According to HSE06, HoAgTe2 (P-421m) (remark: 4f levels left out) has a calculated minimum direct band gap of 1.45 eV, a calculated band gap including spin-orbit coupling of 1.34 eV and a calculated Eg^dir (with SOC) of 1.38 eV. At the HSE06 level, orthorhombic F5 In1 Ti1 (Immm) shows a calculated minimum direct band gap of 3.03 eV and a calculated band gap including spin-orbit coupling of 2.38 eV. At the HSE06 level, monoclinic Cu1 Na4 O6 Po1 (C2/c) shows a calculated minimum direct band gap of 2.30 eV and a calculated band gap including spin-orbit coupling of 2.32 eV. At the HSE06 level, BaNi2S3 (P41212) shows a calculated minimum direct band gap of 2.41 eV and a calculated band gap including spin-orbit coupling of 2.12 eV. According to r2SCAN+U, Cr(OH)3 (R-3) has a calculated minimum direct band gap of 2.81 eV. According to HSE06, monoclinic Rb2 Se4 Te1 (C2/m) has a calculated minimum direct band gap of 1.79 eV, a calculated band gap including spin-orbit coupling of 1.62 eV and a calculated Eg^dir (with SOC) of 1.76 eV. At the HSE06 level, triclinic C9H10BrIO (P-1) shows a calculated minimum direct band gap of 3.65 eV, a calculated band gap including spin-orbit coupling of 3.61 eV and a calculated Eg^dir (with SOC) of 3.65 eV. At the r2SCAN+rVV10 level, monoclinic Ce1 Cl8 Rb2 (C2/m) shows a calculated minimum direct band gap of 1.47 eV. At the r2SCAN+U+rVV10 level, orthorhombic Br2 Cl1 Ti1 (Amm2) shows a calculated minimum direct band gap of 1.57 eV. According to HSE06, C14H14CuN4O8 (P-1) has a calculated minimum direct band gap of 4.36 eV. At the HSE06 level, RbTlS2 (I4/mcm) shows a calculated minimum direct band gap of 2.38 eV, a calculated band gap including spin-orbit coupling of 2.35 eV and a calculated Eg^dir (with SOC) of 2.35 eV. According to r2SCAN, orthorhombic Am2 O5 Ra3 Te1 (Pmmm) has a calculated minimum direct band gap of 0.44 eV and a calculated band gap including spin-orbit coupling of 0.38 eV. According to HSE06, triclinic N5 Na3 Si3 (P-1) has a calculated minimum direct band gap of 4.62 eV and a calculated band gap including spin-orbit coupling of 4.30 eV. At the HSE06 level, tetragonal As1 Cu1 Ga2 Se2 (I-4m2) shows a calculated minimum direct band gap of 0.89 eV, a calculated band gap including spin-orbit coupling of 0.81 eV and a calculated Eg^dir (with SOC) of 0.81 eV. According to r2SCAN+rVV10, cubic Cl6 Fr2 Na1 Tl1 (Fm-3m) has a calculated minimum direct band gap of 2.32 eV, a calculated band gap including spin-orbit coupling of 2.31 eV and a calculated Eg^dir (with SOC) of 2.31 eV. At the HSE06 level, orthorhombic ordered Sr0.5Ca1.5Si (Pmc2_1) shows a calculated minimum direct band gap of 0.81 eV and a calculated band gap including spin-orbit coupling of 0.80 eV. According to r2SCAN+rVV10, rhombohedral Br6 La1 Pu1 (R-3) has a calculated minimum direct band gap of 1.04 eV and a calculated band gap including spin-orbit coupling of 0.91 eV. At the HSE06 level, monoclinic Cl1 I1 Y1 (C2/m) shows a calculated minimum direct band gap of 1.16 eV and a calculated band gap including spin-orbit coupling of 1.01 eV. At the HSE06 level, hexagonal Au1 Co1 Se2 (P6_3/mmc) shows a calculated minimum direct band gap of 1.84 eV, a calculated band gap including spin-orbit coupling of 0.34 eV and a calculated Eg^dir (with SOC) of 1.81 eV. At the HSE06 level, triclinic La7 Nb3 O30 W4 (P-1) shows a calculated minimum direct band gap of 4.87 eV, a calculated band gap including spin-orbit coupling of 4.80 eV and a calculated Eg^dir (with SOC) of 4.81 eV. According to HSE06, triclinic N1 Nb2 O5 Y1 (P1) has a calculated minimum direct band gap of 3.64 eV and a calculated band gap including spin-orbit coupling of 3.63 eV. At the r2SCAN+rVV10 level, trigonal Cl9 Cs3 Eu2 (P-3m1) shows a calculated minimum direct band gap of 0.17 eV. According to HSE06, monoclinic F1 In1 O3 Te1 (P2_1/c) has a calculated minimum direct band gap of 4.97 eV, a calculated band gap including spin-orbit coupling of 4.83 eV and a calculated Eg^dir (with SOC) of 4.95 eV. At the HSE06 level, K2TlIrBr6 (R-3) shows a calculated minimum direct band gap of 2.85 eV, a calculated band gap including spin-orbit coupling of 2.45 eV and a calculated Eg^dir (with SOC) of 2.66 eV. At the HSE06 level, orthorhombic Ag1 Cl3 Li2 (Fdd2) shows a calculated minimum direct band gap of 4.66 eV and a calculated band gap including spin-orbit coupling of 4.62 eV. At the HSE06 level, LaHfF7 (P21) shows a calculated minimum direct band gap of 9.29 eV, a calculated band gap including spin-orbit coupling of 9.24 eV and a calculated Eg^dir (with SOC) of 9.26 eV. According to r2SCAN+U, monoclinic Nb1 O4 V1 (C2) has a calculated minimum direct band gap of 0.16 eV. According to r2SCAN+rVV10, triclinic C7H13Br3OTe (P-1) has a calculated minimum direct band gap of 2.92 eV and a calculated band gap including spin-orbit coupling of 2.86 eV. According to HSE06, Li2Ti2CoRhSn2 (P-4m2) has a calculated minimum direct band gap of 1.65 eV, a calculated band gap including spin-orbit coupling of 1.26 eV and a calculated Eg^dir (with SOC) of 1.61 eV. According to HSE06, Yb2UTaO6 (C2/m) has a calculated minimum direct band gap of 0.88 eV. According to r2SCAN, tetragonal Cu1 O6 Ra1 Si2 (I4/mmm) has a calculated minimum direct band gap of 1.99 eV and a calculated band gap including spin-orbit coupling of 1.93 eV. At the r2SCAN+rVV10 level, monoclinic As1 Br5 Sr4 (C2/m) shows a calculated minimum direct band gap of 2.18 eV.